Simulation summary

r²SCAN run on Ce2USe3S3 (space group P-62m, #189) finished: volume = 22.4 Å^3/atom
r²SCAN run on La3Ni4Al2 (space group C2/m, #12) finished: volume = 19.9 Å^3/atom
r2SCAN+rVV10 run on ordered Sr1.5Ca0.5Sb (space group Immm, #71) finished: volume = 35.7 Å^3/atom
r²SCAN run on Sr3Pd4Ge2 (space group C2/m, #12) finished: volume = 23.7 Å^3/atom
r2SCAN+rVV10 run on Cs3Nd2ErS6 (space group C2/m, #12) finished: volume = 29.9 Å^3/atom
r²SCAN run on TiNbPt2 (space group P4/mmm, #123) finished: volume = 15.8 Å^3/atom
r²SCAN run on CaGe3S4 (space group Cmcm, #63) finished: volume = 22.1 Å^3/atom
r²SCAN run on Cu6MgOF11 (space group P1, #1) finished: volume = 11.8 Å^3/atom
r²SCAN run on Cu2CoSn3S8 (space group R-3m, #166) finished: volume = 19.4 Å^3/atom
r²SCAN run on Li3Hg2SbO6 (space group C2/m, #12) finished: volume = 11.7 Å^3/atom
r²SCAN run on La6FeNiIn2 (space group I4mm) finished: volume = 30.2 Å^3/atom
r²SCAN run on Zn2InAl (space group R-3m) finished: volume = 18.0 Å^3/atom